Relaxed structures from a DFT study of the reaction SiH2CH3* → SiH(CH3)* + H* (decomposition of an adsorbed fragment; the group's H moves to a surface Ge atom that is three or more bonds from its site, and its Si atom bonds to a surface Ge atom that is two bonds from its site) at the two atoms of one dimer (Ge-SiH2CH3 and Ge-H) on otherwise clean Si(001)-2×1, with its top layer of Ge

They can include metastable forms and reference structures, such as a clean host or a free molecule. Learned potentials proposed many of the starting structures, and made any amorphous part.

A slab (CGe16H38Si97), relaxed in r2SCAN+rVV10 with the first 64 atoms held:
152
Lattice="15.3748 0 0 0 15.3748 0 0 0 25" pbc="T T F"
H 1.922 0.789 6
H 5.766 0.789 6
H 9.609 0.789 6
H 13.453 0.789 6
H 1.922 3.055 6
H 5.766 3.055 6
H 9.609 3.055 6
H 13.453 3.055 6
H 1.922 4.633 6
H 5.766 4.633 6
H 9.609 4.633 6
H 13.453 4.633 6
H 1.922 6.899 6
H 5.766 6.899 6
H 9.609 6.899 6
H 13.453 6.899 6
H 1.922 8.476 6
H 5.766 8.476 6
H 9.609 8.476 6
H 13.453 8.476 6
H 1.922 10.742 6
H 5.766 10.742 6
H 9.609 10.742 6
H 13.453 10.742 6
H 1.922 12.32 6
H 5.766 12.32 6
H 9.609 12.32 6
H 13.453 12.32 6
H 1.922 14.586 6
H 5.766 14.586 6
H 9.609 14.586 6
H 13.453 14.586 6
Si 1.922 1.922 6.968
Si 5.766 1.922 6.968
Si 9.609 1.922 6.968
Si 13.453 1.922 6.968
Si 1.922 5.766 6.968
Si 5.766 5.766 6.968
Si 9.609 5.766 6.968
Si 13.453 5.766 6.968
Si 1.922 9.609 6.968
Si 5.766 9.609 6.968
Si 9.609 9.609 6.968
Si 13.453 9.609 6.968
Si 1.922 13.453 6.968
Si 5.766 13.453 6.968
Si 9.609 13.453 6.968
Si 13.453 13.453 6.968
Si 0 1.922 8.327
Si 3.844 1.922 8.327
Si 7.687 1.922 8.327
Si 11.531 1.922 8.327
Si 0 5.766 8.327
Si 3.844 5.766 8.327
Si 7.687 5.766 8.327
Si 11.531 5.766 8.327
Si 0 9.609 8.327
Si 3.844 9.609 8.327
Si 7.687 9.609 8.327
Si 11.531 9.609 8.327
Si 0 13.453 8.327
Si 3.844 13.453 8.327
Si 7.687 13.453 8.327
Si 11.531 13.453 8.327
Si 3.859 0 9.686
Si 7.638 0 9.687
Si 11.542 -0.001 9.687
Si 15.323 0 9.685
Si 3.891 3.843 9.683
Si 7.674 3.841 9.68
Si 11.581 3.842 9.685
Si 15.357 3.844 9.686
Si 3.856 7.687 9.684
Si 7.644 7.687 9.681
Si 11.554 7.687 9.679
Si 15.322 7.687 9.687
Si 3.891 11.532 9.682
Si 7.675 11.534 9.679
Si 11.584 11.533 9.683
Si 15.358 11.53 9.686
Si 1.899 0 10.964
Si 9.583 0 10.973
Si 1.943 3.844 10.964
Si 9.628 3.841 10.961
Si 1.898 7.687 10.966
Si 9.597 7.685 10.954
Si 1.944 11.53 10.964
Si 9.631 11.536 10.957
Si 5.744 0 11.124
Si 13.428 0 11.121
Si 5.79 3.837 11.112
Si 13.474 3.849 11.126
Si 5.747 7.686 11.111
Si 13.43 7.687 11.128
Si 5.789 11.539 11.109
Si 13.476 11.526 11.125
Si 1.923 1.922 12.301
Si 9.615 1.925 12.307
Si 1.921 5.764 12.303
Si 9.649 5.761 12.278
Si 1.923 9.61 12.304
Si 9.657 9.614 12.267
Si 9.616 13.448 12.309
Si 1.924 13.452 12.3
Si 5.769 1.924 12.521
Si 13.455 1.922 12.516
Si 5.755 5.761 12.501
Si 13.436 5.765 12.53
Si 5.755 9.614 12.496
Si 13.44 9.61 12.529
Si 5.769 13.451 12.519
Si 13.456 13.451 12.516
Si 7.777 5.803 13.733
Si 7.783 9.568 13.711
Si 0.075 1.791 13.794
Si 7.765 1.788 13.803
Si 3.772 2.054 13.794
Si 11.464 2.051 13.801
Si 3.771 5.636 13.794
Si 11.429 5.684 13.801
Si 0.068 5.893 13.791
Si 0.07 9.477 13.794
Si 3.774 9.741 13.795
Si 11.432 9.693 13.796
Si 3.772 13.326 13.793
Si 11.466 13.325 13.802
Si 0.077 13.577 13.794
Si 7.763 13.585 13.805
Ge 2.911 0.002 14.602
Ge 10.604 0 14.606
Ge 0.933 3.845 14.604
Ge 8.686 3.804 14.63
Ge 2.916 7.689 14.606
Ge 0.936 11.525 14.606
Ge 8.682 11.565 14.622
Ge 10.911 7.692 14.993
Ge 8.412 7.69 15.052
Ge 8.22 -0.001 15.41
Ge 3.318 3.845 15.409
Ge 11.061 3.861 15.404
Ge 0.531 7.684 15.406
Ge 3.323 11.534 15.408
Ge 11.058 11.512 15.401
Ge 0.529 15.372 15.406
H 11.413 7.695 16.448
H 5.88 7.489 16.929
Si 7.309 7.852 17.148
H 6.939 10.297 17.132
C 7.451 9.599 17.8
H 8.496 9.904 17.879
H 7.902 6.866 18.089
H 6.993 9.688 18.787

A slab (CGe16H38Si97), relaxed in r2SCAN+rVV10 with the first 64 atoms held:
152
Lattice="15.3748 0 0 0 15.3748 0 0 0 25" pbc="T T F"
H 1.922 0.789 6
H 5.766 0.789 6
H 9.609 0.789 6
H 13.453 0.789 6
H 1.922 3.055 6
H 5.766 3.055 6
H 9.609 3.055 6
H 13.453 3.055 6
H 1.922 4.633 6
H 5.766 4.633 6
H 9.609 4.633 6
H 13.453 4.633 6
H 1.922 6.899 6
H 5.766 6.899 6
H 9.609 6.899 6
H 13.453 6.899 6
H 1.922 8.476 6
H 5.766 8.476 6
H 9.609 8.476 6
H 13.453 8.476 6
H 1.922 10.742 6
H 5.766 10.742 6
H 9.609 10.742 6
H 13.453 10.742 6
H 1.922 12.32 6
H 5.766 12.32 6
H 9.609 12.32 6
H 13.453 12.32 6
H 1.922 14.586 6
H 5.766 14.586 6
H 9.609 14.586 6
H 13.453 14.586 6
Si 1.922 1.922 6.968
Si 5.766 1.922 6.968
Si 9.609 1.922 6.968
Si 13.453 1.922 6.968
Si 1.922 5.766 6.968
Si 5.766 5.766 6.968
Si 9.609 5.766 6.968
Si 13.453 5.766 6.968
Si 1.922 9.609 6.968
Si 5.766 9.609 6.968
Si 9.609 9.609 6.968
Si 13.453 9.609 6.968
Si 1.922 13.453 6.968
Si 5.766 13.453 6.968
Si 9.609 13.453 6.968
Si 13.453 13.453 6.968
Si 0 1.922 8.327
Si 3.844 1.922 8.327
Si 7.687 1.922 8.327
Si 11.531 1.922 8.327
Si 0 5.766 8.327
Si 3.844 5.766 8.327
Si 7.687 5.766 8.327
Si 11.531 5.766 8.327
Si 0 9.609 8.327
Si 3.844 9.609 8.327
Si 7.687 9.609 8.327
Si 11.531 9.609 8.327
Si 0 13.453 8.327
Si 3.844 13.453 8.327
Si 7.687 13.453 8.327
Si 11.531 13.453 8.327
Si 7.638 -0.001 9.694
Si 15.32 0 9.686
Si 3.893 3.846 9.691
Si 7.67 3.844 9.689
Si 11.559 3.849 9.702
Si 15.346 3.845 9.691
Si 3.856 7.681 9.679
Si 7.645 7.684 9.677
Si 11.569 7.673 9.665
Si 15.331 7.684 9.684
Si 3.89 11.538 9.676
Si 7.671 11.536 9.673
Si 11.596 11.544 9.666
Si 15.366 11.533 9.684
Si 3.865 15.372 9.695
Si 11.527 15.37 9.697
Si 9.615 7.65 10.922
Si 9.645 11.564 10.918
Si 1.897 0.002 10.964
Si 1.936 3.845 10.964
Si 9.605 3.857 11.003
Si 1.904 7.689 10.967
Si 1.949 11.534 10.965
Si 9.572 15.356 11.004
Si 13.419 0.003 11.121
Si 5.793 3.846 11.132
Si 13.458 3.851 11.137
Si 5.743 7.676 11.101
Si 13.44 7.675 11.117
Si 13.479 11.534 11.113
Si 5.78 11.552 11.1
Si 5.752 15.366 11.145
Si 9.716 9.608 12.135
Si 1.915 1.924 12.301
Si 9.596 1.919 12.324
Si 1.91 5.766 12.303
Si 9.594 5.787 12.344
Si 1.948 9.612 12.304
Si 9.542 13.422 12.341
Si 1.915 13.456 12.302
Si 5.762 9.613 12.446
Si 5.764 1.924 12.531
Si 13.439 1.92 12.528
Si 5.758 5.777 12.533
Si 13.418 5.77 12.545
Si 13.488 9.607 12.493
Si 13.45 13.452 12.514
Si 5.782 13.44 12.555
Si 7.864 9.619 13.474
Si 11.462 9.603 13.695
Si 0.067 1.796 13.795
Si 7.754 1.798 13.823
Si 3.761 2.054 13.797
Si 11.446 2.055 13.822
Si 3.757 5.639 13.794
Si 11.404 5.695 13.828
Si 0.06 5.9 13.796
Si 0.094 9.48 13.786
Si 3.806 9.743 13.794
Si 3.765 13.324 13.793
Si 11.433 13.406 13.771
Si 0.068 13.583 13.799
Si 7.73 5.877 13.867
Si 7.758 13.471 13.901
Ge 2.904 0 14.606
Ge 10.526 0.035 14.647
Ge 0.924 3.85 14.605
Ge 2.922 7.699 14.602
Ge 0.941 11.532 14.603
Ge 8.659 3.829 14.671
Ge 10.871 7.709 15
Ge 8.303 11.373 15.037
Ge 10.8 11.467 15.017
Ge 8.38 7.896 15.054
Ge 0.521 0.004 15.408
Ge 3.307 3.847 15.409
Ge 11.04 3.865 15.419
Ge 0.538 7.693 15.406
Ge 3.326 11.533 15.405
Ge 8.159 15.356 15.43
H 11.425 7.792 16.432
H 6.036 9.58 16.39
H 11.408 11.451 16.429
Si 7.521 9.621 16.561
C 7.973 9.633 18.374
H 9.055 9.673 18.505
H 7.598 8.731 18.863
H 7.532 10.503 18.865
